DFT results

Within hybrid DFT (HSE06), orthorhombic calcium metaplumbate is found to have an enthalpy of formation of -1.73 eV atom⁻¹.
A neutral Au-site vacancy (V_Au) in tetragonal Al₇AuLa₂ [P4mm, No. 99] (periodic cell with 40 atoms) was studied in DFT (r2SCAN), where its average outward displacement of the defect's nearest neighbors equals -0.185 Å and its displacement d_max of the most displaced host atom equals 0.205 Å.
Within r2SCAN+D3(BJ), the orthorhombic AgScSe₂ (100) surface [P2₁2₁2₁, No. 19] (4.0 Å thin film) is found to have a calculated E_gap of 2.07 eV.
Within DFT (r2SCAN), Cl substituting for Te (site 1 of 6) in TiMo3Se2Te6 [P3m1] (1 in 18) (remark: doubtful: it includes the strain energy of another functional's geometry) is found to have a substitution energy E_sub of 0.08 eV.
orthorhombic CdAg₂GeSeTe₃ [Ama2, No. 40] was studied in vdW-DF-cx, where its calculated E_gap equals 0.00 eV.
The (100) surface of Fe2PdNi [I4/mmm] (5.4 Å film) was studied in DFT (r2SCAN), where its DOS near EF (about ±0.2 eV) equals 0.846 states/eV per atom, its spin polarisation near the Fermi level equals -64.92 % and its highest spin magnetic moment among all atomic sites equals 3.358 Bohr magnetons.
Within DFT-PBEsol, N replacing O (N_O) (next to 2 Ge and 1 Ti) in orthorhombic TiGeO₄ [Pmc2₁, No. 26] (sublattice concentration 1/16) is found to have a lattice parameter a of 3.654 Å, a length of lattice vector b of 8.657 Å, a unit-cell edge length c of 5.130 Å, an avg. dopant–NN distance (3 neighbors) of 1.970 Å and a relative change in mean atomic volume of 0.785 %.
The neutral He interstitial (Heᵢ) in orthorhombic Pt₅Mg₂Sb [Pbam, No. 55] (periodic cell with 32 atoms) was studied in DFT (LDA), where its DOS near EF (about ±0.4 eV) equals 0.353 states/eV per atom.
Within hybrid DFT (HSE06), orthorhombic Ni₂PtFe₃ [Pmma, No. 51] is found to have a magnetization M of 1.84 μ_B/atom.
the orthorhombic Au₄Ba₃ (100) surface [Immm, No. 71] (10.9 Å thin film) was studied in HISS (remark: doubtful: it includes the strain energy of another functional's geometry), where its surface energy per unit area equals 0.63 J m⁻².
Within hybrid DFT (HSE06), a neutral B interstitial in Ta3Ru4Cu [Pmmm] (32-atom cell) is found to have a DOS near EF (about ±0.4 eV) of 0.352 states/eV per atom.
Cu replacing Ru (Cu_Ru) (8-fold site) in rhombohedral Al₄CoRhRu₂ [R3m, No. 160] (sublattice concentration 1/8) was studied in AM05 (remark: doubtful: it includes the strain energy of another functional's geometry), where its substitution energy E_sub equals 0.34 eV.
Within SCAN+rVV10, an ultrathin sheet of trigonal Mg₂SeI₂ [P3̄m1, No. 164] (layer count 3) is found to have a cleaving energy of 0.19 J m⁻².
Within DFT (r2SCAN), tetragonal NiFe₂Mn [I4/mmm, No. 139] is found to have a magnetization M of 2.30 μ_B/atom.
Within DFT (r2SCAN), rhombohedral Nb₅C₄N [R3̄m, No. 166] is found to have a lattice parameter a of 3.159 Å and a unit-cell edge length c of 38.77 Å.
Al substituting for Ge in Ca2GeO4 [Fddd] (1 in 6) was studied in TASK, where its total spin magnetic moment of the cell equals 1 Bohr magnetons and its highest spin magnetic moment among all atomic sites equals 0.189 Bohr magnetons.
Within optB88-vdW, As replacing Te (As_Te) (site 6 of 7) in monoclinic Hg₆CdTe₇ [Cm, No. 8] (sublattice concentration 1/21) (remark: doubtful: it includes the strain energy of another functional's geometry) is found to have a substitution energy E_sub of 0.88 eV.
cubic Co₃Si [Fm3̄m, No. 225] was studied in hybrid DFT (HSE06) (remark: doubtful: the cells may be in different spin or electronic states, so their differences needn't come from the stated change), where its DOS near EF (about ±0.4 eV) equals 0.360 states/eV per atom, its spin polarisation near the Fermi level equals -33.48 % and its highest spin magnetic moment among all atomic sites equals 1.971 Bohr magnetons.
Within hybrid DFT (HSE06), Te replacing Si (Te_Si) in hexagonal molybdenum disilicide (sublattice concentration 1/18) (remark: doubtful: it includes the strain energy of another functional's geometry) is found to have a substitution energy E_sub of 4.86 eV.
Within hybrid DFT (HSE06), the tetragonal RuMoNb₆ (100) surface [I4/mmm, No. 139] (11.3 Å thin film) (remark: doubtful: it includes the strain energy of another functional's geometry) is found to have a surface energy per unit area of 2.69 J m⁻².
A neutral Ge-site vacancy (V_Ge) (site 7 of 7) in orthorhombic Ge₇C [Imm2, No. 44] (periodic cell with 32 atoms) was studied in hybrid DFT (HSE06), where its calculated energy gap between occupied and unoccupied states equals 0.000 eV.
A neutral O-site vacancy (V_O) (next to 1 Ru and 1 Ti) in tetragonal RuTiBa₂O₆ [P4/mmm, No. 123] (supercell size: 40 atoms, reference: pure elements) was studied in DFT (r2SCAN), where its ΔEf equals 3.98 eV.
A neutral Se-site vacancy (V_Se) (site 5 of 5) in monoclinic Mo₃NbS₃Se₅ [Cm, No. 8] (periodic cell with 24 atoms) was studied in rVV10, where its DOS near EF (about ±0.4 eV) equals 0.453 states/eV per atom.
The (0001) surface of Au3Ag3Ga [P63/m] (11.8 Å film) was studied in DFT-PBEsol, where its DOS near EF (about ±0.2 eV) equals 0.326 states/eV per atom.